Within r2SCAN on HSE06 geometries, Li on Al's site next to Sc on Al's site in wurtzite AlN in P63mc (charge -1, spin 1/2, about Cs symmetry, nucleus: Al with 4 N at 1.85 to 1.91 Å, 1.85 Å from the atom with the most spin, mean of 2 alike) (remark: the isotropic part lacks core polarization) is found to have a ²⁷Al Fermi contact coupling A_iso of -23.9 MHz and an axial part b of the aluminum-27 hyperfine interaction (A∥ = A_iso + 2b) of 0.78 MHz.